Computed values

| crystal | symmetry | system | theory | volume [Å³/atom] |
|---|---|---|---|---|
| Cd4Zn2SeS5 | P3m1 | - | Stillinger-Weber (force field) | 23.4 |
| orthorhombic Ag₅AuIn₂ | C222 | +0.8% [010] uniaxial strain | PET-OMat-S (machine-learned potential) | 19.0 |
| rhombohedral SnSb₂O₆ | R3 | +1.5% [11-20] uniaxial strain | MACE-MPA-0+D3(BJ) (machine-learned potential) | 15.0 |
| orthorhombic TiMo | Imma | - | GGA-PBE | 16.1 |